Simulation summary

According to r²SCAN+D3(BJ), AlB7N8 (Fmm2) (at 1 GPa) has a m$_{h}$* (harmonic average over directions) of 1.307 m₀.

According to DFT (r2SCAN), a 2D slab of ordered SnS$_{1.5}$Se$_{0.5}$ has a m$_{h}$* (harmonic average over directions) of 0.359 m₀.

According to GFN1-xTB (tight binding), WMoS2Se2 (P-6m2) (remark: doubtful: it relaxed to a cell whose proportions differ from the given one's by over 8%) has a m$_{h}$* (harmonic average over directions) of 1.087 m₀, a VRH shear modulus G of 33.04 GPa, a VRH Young's modulus of 82.70 GPa, an elastic stiffness c11 of 166.1 GPa and an elastic stiffness c12 of 30.74 GPa.

According to DFT-PBEsol, MgZn3Se4 (P3m1) has a m$_{h}$* (harmonic average over directions) of 0.275 m₀.

According to DFT-PBEsol, ordered PbHgS$_{1.75}$Se$_{0.25}$ (Cm) (remark: doubtful) has a m$_{h}$* (harmonic average over directions) of 0.581 m₀.

According to DFT-PBEsol, ordered Al$_{0.5}$In$_{1.5}$O$_{3}$ (R3) (remark: doubtful) has a m$_{h}$* (harmonic average over directions) of 2.489 m₀.

According to PBE+D3(BJ), ordered Mo$_{0.75}$W$_{0.25}$S$_{2}$ (Imm2) (+1.5% biaxial strain in the (010) plane) has a m$_{h}$* (harmonic average over directions) of 0.639 m₀, a strain energy per atom of 6.462 meV per atom and a mean in-plane stress σ$_{∥}$ (positive = tensile) of 4.088 GPa.

At the PBEsol+D3(BJ) level, SrGa$_{2}$As$_{2}$ (P2$_{1}$/c) (-3% biaxial strain in the (001) plane) (remark: doubtful: the k-points may have missed a band edge, or a crossing of bands) shows a m$_{h}$* (harmonic average over directions) of 0.712 m₀.

According to LAK, Pb$_{2}$Sn$_{3}$C$_{5}$ (C2) (remark: doubtful: the gap is so narrow that the bands may be inverted) has a m$_{h}$* (harmonic average over directions) of 0.058 m₀.

According to DFT-PBEsol, ordered YSc$_{0.5}$In$_{0.5}$N$_{2}$ (R3m) (+2.25% shear strain between [1-100] and [0001]) has a m$_{h}$* (harmonic average over directions) of 0.491 m₀, a strain energy per atom of 1.988 meV per atom and a shear stress of 2.168 GPa.

At the DFT-PBE level, ordered In$_{0.25}$Al$_{0.75}$N (P3m1) shows a m$_{h}$* (harmonic average over directions) of 0.733 m₀.

According to DFT-PBEsol, ordered ScIn$_{0.5}$Ga$_{0.5}$O$_{3}$ (R3) (+4.5% shear strain between [0001] and [11-20]) (remark: doubtful) has a m$_{h}$* (harmonic average over directions) of 1.907 m₀.

According to DFT-PBEsol, GeSi$_{2}$ (C2/c) has a m$_{h}$* (harmonic average over directions) of 0.196 m₀.

At the WC level, hafnium germanate (Pc) (remark: doubtful) shows a m$_{h}$* (harmonic average over directions) of 3.175 m₀.

At the PBE+D3(BJ) level, ordered Cd$_{0.5}$Zn$_{0.5}$Se$_{0.5}$Te$_{0.5}$ (P3m1) shows a m$_{h}$* (harmonic average over directions) of 0.195 m₀.

According to rSCAN, a 2D slab of stannic sulfide (+3% biaxial strain in its plane) (remark: doubtful) has a m$_{h}$* (harmonic average over directions) of 1.824 m₀.